Computed values

Q: What does DFT-HSE06 give for the O self-interstitial (O_i) in orthorhombic Bi2WO6 [Pca2_1]?
A: The (+/2+) CTL above the VBM is 0.69 eV, the (+/2+) CTL below the CBM is 2.66 eV, the (0/+) CTL above the VBM is 1.16 eV, the (0/+) CTL below the CBM is 2.19 eV, the (2−/0) CTL above the VBM is 1.80 eV and the (2−/0) CTL below the CBM is 1.55 eV.